r²SCAN predicts that ZrCoGe2 (P4/nmm) has an a of 3.780 Å, a lattice constant c of 8.959 Å, a ρ_calc of 7.664 g/cm^3 and a mean nearest-neighbour (NN) spacing of 2.542 Å. HSE06 predicts that KLa2NbO6 (C2/m, No. 12) (+1.5% biaxial strain in the (010) plane) has an a of 12.94 Å, a b lattice parameter of 5.741 Å, a lattice constant c of 9.037 Å, a ρ_calc of 5.211 g/cm^3, a mean nearest-neighbour (NN) spacing of 2.131 Å and a d_min(La–first shell) of 2.348 Å.